DFT results

Crystal	Symmetry	System	Theory	ΔHf [eV/atom]	measured
orthorhombic ordered Hg0.5Zn0.5Cl2	I222	-	r²SCAN+rVV10	-1.06	-
hexagonal Sr3Pd2	P63/mmc	-	r2SCAN meta-GGA	-0.48	-
Tl2Co5O10	P-1	-	r2SCAN meta-GGA	-1.17	-
cubic Ru7RhSi8	Pm-3m	-	r2SCAN meta-GGA	-0.62	-
triclinic TlMg5Cd3Se9	P1	-	HSEsol	-1.02	-
K2Hg3C22	Cmmm	-	r2SCAN meta-GGA	-0.02	-
hexagonal Zn3Sc2N4	P63/mmc	-	r2SCAN meta-GGA	-0.98	-
tetragonal Ti4Nb2Re4Hg3	I4/mmm	-	r2SCAN meta-GGA	-0.28	-
HfRe3N6	P63/mcm	-	DFT (PBEsol)	-0.55	-
hexagonal Li2ZnC6As	P-6m2	-	r2SCAN meta-GGA	-0.15	-
Mo7Se8	P-1	-	r2SCAN meta-GGA	-0.55	-
orthorhombic Pd2S3	Pmmn	-	vdW-DF3-opt2	-0.29	-
tetragonal NaBeAs	P4/nmm	-	r2SCAN meta-GGA	-0.51	-
Cu3PSe3S	Pmn21	-	HSEsol	-0.32	-
cubic ScF3	-	-	HSE06 hybrid DFT	-4.20	formation enthalpy = -4.12 eV/atom (298 K)
Cs2GaAlTe4	C2/c	-	r²SCAN+rVV10	-0.95	-
Ag7CmNbV7O8F32	P1	-	r2SCAN meta-GGA	-2.63	-
Co3Sn2	Pnma	-	r2SCAN meta-GGA	0.10	Co3Sn2 (NiAs type, P63/mmc): formation enthalpy = -56.4 kJ/mol (298 K)
inverse spinel CdIn2S4	Imma	-	r²SCANh	-0.79	-
rhombohedral Ba2PI	R-3m	-	HSE06 hybrid DFT	-1.63	-
orthorhombic LaNbO3	Pnma	non-spin-polarized	r2SCAN meta-GGA	-3.04	-
rhombohedral MgCu4P2	R-3m	-	r2SCAN meta-GGA	-0.21	-
tetragonal ordered Cd0.5Zn0.5Se	P-4m2	-	HSE06+D3	-0.75	-
orthorhombic LiSr4AgAs2Se2	Pmmn	-	HSE06 hybrid DFT	-1.51	-
ZnNiWO6	P42nm	-	r²SCAN+U	-1.51	-
cubic NaBa4Lu3H6O6	Im-3m	-	r2SCAN meta-GGA	-2.10	-
cubic NbIrSi	F-43m	-	r2SCAN meta-GGA	-0.84	-
hexagonal SrAgAs	P63/mmc	-	r²SCANh	-0.95	-
monoclinic Sc5Os2O12	C2/m	-	r2SCAN meta-GGA	-2.87	-
rhombohedral Tb2MgNi9Cu3B3	R-3m	-	r2SCAN meta-GGA	-0.41	-
monoclinic Li5Be4Mo8Si12N32	C2/m	-	r²SCAN+rVV10	-1.10	-
tetragonal Ag4Zn7Al4SnTe16	P-4	-	HSEsol	-0.46	-